With HSE06, we obtain for the boron–nitrogen complex (B$_{\mathrm{Si}}$–N$_{\mathrm{O}}$) in α-quartz SiO$_{2}$ (P3$_{2}$21) (remark: B_Si–N_O(+3) may not be converged; the host may rearrange around B_Si–N_O(+3)) a net spin magnetic moment m$_{s}$ at defect charge +3 of 1 Bohr magnetons.
With HSE06, we obtain for As on N's site next to Li on Ga's site in wurtzite GaN (P63mc) (remark: As_N–Li_Ga(+2) can rearrange into a lower defect; As_N–Li_Ga(+2) has rearranged away from the named sites; As_N–Li_Ga can rearrange into a lower defect) a net spin magnetic moment m$_{s}$ at defect charge +2 of 0 Bohr magnetons.
Calculations on the hafnium–yttrium complex (Hf$_{\mathrm{Al}}$–Y$_{\mathrm{Al}}$) in α-Al$_{2}$O$_{3}$ (R$\bar{3}$c) with HSE06 yield a net spin magnetic moment m$_{s}$ at defect charge +1 of 0 Bohr magnetons, a net spin magnetic moment m$_{s}$ at defect charge 0 of 1 Bohr magnetons and a net spin magnetic moment m$_{s}$ at defect charge -1 of 0 Bohr magnetons.
Calculations on the lithium–tin complex (Li$_{\mathrm{Ga}}$–Sn$_{\mathrm{Ga}}$) in beta-Ga$_{2}$O$_{3}$ (C2/m) with HSE06 yield a net spin magnetic moment m$_{s}$ at defect charge +1 of 2 Bohr magnetons, a net spin magnetic moment m$_{s}$ at defect charge 0 of 1 Bohr magnetons and a net spin magnetic moment m$_{s}$ at defect charge -1 of 0 Bohr magnetons.
Calculations on the lutetium–yttrium complex (Lu$_{\mathrm{Hf}}$–Y$_{\mathrm{Hf}}$) in monoclinic HfO$_{2}$ (P2$_{1}$/c) with HSE06 (remark: the host may rearrange around Lu_Hf–Y_Hf(+2)) yield a net spin magnetic moment m$_{s}$ at defect charge +2 of 2 Bohr magnetons.
With HSE06, we obtain for a hydrogen interstitial defect (H$_{\mathrm{i}}$) in cubic Cu$_{2}$O (Pn$\bar{3}$m) (remark: the host may rearrange around H_i(-1)) a net spin magnetic moment m$_{s}$ at defect charge -1 of 0 Bohr magnetons.
With HSE06, we obtain for the carbon–nitrogen complex (C$_{\mathrm{Si}}$–N$_{\mathrm{Si}}$) in Si a net spin magnetic moment m$_{s}$ at defect charge 0 of 1 Bohr magnetons and a net spin magnetic moment m$_{s}$ at defect charge -1 of 0 Bohr magnetons.
Calculations on the hydrogen–hydrogen complex (H$_{\mathrm{i}}$–H$_{\mathrm{i}}$) in orthorhombic Si$_{2}$N$_{2}$O (Cmc2$_{1}$) with HSE06 yield a net spin magnetic moment m$_{s}$ at defect charge +2 of 0 Bohr magnetons and a net spin magnetic moment m$_{s}$ at defect charge 0 of 0 Bohr magnetons.
With HSE06, we obtain for the vacancy–hydrogen complex (v$_{\mathrm{B}}$–H$_{\mathrm{i}}$) in cubic BAs a net spin magnetic moment m$_{s}$ at defect charge 0 of 2 Bohr magnetons, a net spin magnetic moment m$_{s}$ at defect charge -1 of 1 Bohr magnetons and a net spin magnetic moment m$_{s}$ at defect charge -2 of 0 Bohr magnetons.
With HSE06, we obtain for the germanium–zirconium complex (Ge$_{\mathrm{La}}$–Zr$_{\mathrm{La}}$) in A-type La$_{2}$O$_{3}$ (remark: Ge_La–Zr_La(0) has rearranged away from the named sites; the host may rearrange around Ge_La–Zr_La(0)) a net spin magnetic moment m$_{s}$ at defect charge 0 of 0 Bohr magnetons.
With HSE06, we obtain for As on C's site next to interstitial H in C (Fd-3m) (remark: As_C–H_i(+2) is lower with its parts further apart) a net spin magnetic moment m$_{s}$ at defect charge +2 of 0 Bohr magnetons.
With HSE06, we obtain for B on Al's site next to Be on Al's site in wurtzite AlN (P63mc) (remark: the host may rearrange around B_Al–Be_Al(+1); another spin is within 0.1 eV) a net spin magnetic moment m$_{s}$ at defect charge +1 of 2 Bohr magnetons.
With HSE06, we obtain for the gallium–scandium complex (Ga$_{\mathrm{Hf}}$–Sc$_{\mathrm{Hf}}$) in monoclinic HfZrO$_{4}$ (Pc) (an ordered alloy) (remark: the host may rearrange around Ga_Hf–Sc_Hf(+1); a lower state of Ga_Hf–Sc_Hf(+1) may be missing) a net spin magnetic moment m$_{s}$ at defect charge +1 of 1 Bohr magnetons.
Calculations on Na on Sn's site in α-SnO (P4/nmm) with HSE06 yield a net spin magnetic moment m$_{s}$ at defect charge -1 of 0 Bohr magnetons.
With HSE06, we obtain for the arsenic–phosphorus complex (As$_{\mathrm{Si}}$–P$_{\mathrm{C}}$) in 4H-SiC (remark: As_Si–P_C(0) can rearrange into a lower defect) a net spin magnetic moment m$_{s}$ at defect charge 0 of 0 Bohr magnetons.
With HSE06, we obtain for the hafnium–nitrogen complex (Hf$_{\mathrm{Al}}$–N$_{\mathrm{O}}$) in rhombohedral LaAlO$_{3}$ (R$\bar{3}$c) a net spin magnetic moment m$_{s}$ at defect charge +2 of 0 Bohr magnetons and a net spin magnetic moment m$_{s}$ at defect charge 0 of 0 Bohr magnetons.
Calculations on the magnesium–sulfur complex (Mg$_{\mathrm{Zn}}$–S$_{\mathrm{O}}$) in ZnO with HSE06 yield a net spin magnetic moment m$_{s}$ at defect charge +2 of 0 Bohr magnetons and a net spin magnetic moment m$_{s}$ at defect charge 0 of 0 Bohr magnetons.
With HSE06, we obtain for the phosphorus–titanium complex (P$_{\mathrm{Si}}$–Ti$_{\mathrm{Hf}}$) in zircon-type HfSiO$_{4}$ (remark: P_Si–Ti_Hf(-5) may not be converged) a net spin magnetic moment m$_{s}$ at defect charge -5 of 2 Bohr magnetons.
Calculations on the molybdenum–vacancy complex (Mo$_{\mathrm{W}}$–v$_{\mathrm{Se}}$) in 2H-WSe$_{2}$ with HSE06 yield a net spin magnetic moment m$_{s}$ at defect charge 0 of 0 Bohr magnetons and a net spin magnetic moment m$_{s}$ at defect charge -1 of 1 Bohr magnetons.
Calculations on the selenium–hydrogen complex (Se$_{\mathrm{P}}$–H$_{\mathrm{i}}$) in InP with HSE06 yield a net spin magnetic moment m$_{s}$ at defect charge +2 of 0 Bohr magnetons and a net spin magnetic moment m$_{s}$ at defect charge 0 of 0 Bohr magnetons.
With HSE06, we obtain for the chlorine–hydrogen complex (Cl$_{\mathrm{Te}}$–H$_{\mathrm{i}}$) in CdTe a net spin magnetic moment m$_{s}$ at defect charge +2 of 0 Bohr magnetons and a net spin magnetic moment m$_{s}$ at defect charge 0 of 0 Bohr magnetons.
With HSE06, we obtain for Hf on Zr's site next to Mg on Zr's site in monoclinic ZrO2 (P21/c) (remark: the host may rearrange around Hf_Zr–Mg_Zr(+1)) a net spin magnetic moment m$_{s}$ at defect charge +1 of 1 Bohr magnetons.
With HSE06, we obtain for the vacancy–vacancy complex (v$_{\mathrm{O}}$–v$_{\mathrm{O}}$) in wurtzite BeO (P6$_{3}$mc) (remark: v_O–v_O(+4) may not be converged) a net spin magnetic moment m$_{s}$ at defect charge +4 of 0 Bohr magnetons.
With HSE06, we obtain for F on O's site next to N on O's site in anatase TiO2 (I41/amd) a net spin magnetic moment m$_{s}$ at defect charge 0 of 0 Bohr magnetons.
Calculations on the copper–gallium complex (Cu$_{\mathrm{Ga}}$–Ga$_{\mathrm{As}}$) in GaAs with HSE06 (remark: Cu_Ga–Ga_As can rearrange into a lower defect) yield a net spin magnetic moment m$_{s}$ at defect charge -1 of 1 Bohr magnetons and a net spin magnetic moment m$_{s}$ at defect charge -2 of 0 Bohr magnetons.
Calculations on the tin–zinc complex (Sn$_{\mathrm{In}}$–Zn$_{\mathrm{In}}$) in bixbyite In$_{2}$O$_{3}$ (Ia$\bar{3}$) with HSE06 yield a net spin magnetic moment m$_{s}$ at defect charge +1 of 1 Bohr magnetons and a net spin magnetic moment m$_{s}$ at defect charge 0 of 0 Bohr magnetons.
Calculations on Al on B's site next to Al on B's site in h-BN (P63/mmc) with HSE06 (remark: Al_B–Al_B(-1) has rearranged away from the named sites) yield a net spin magnetic moment m$_{s}$ at defect charge -1 of 1 Bohr magnetons.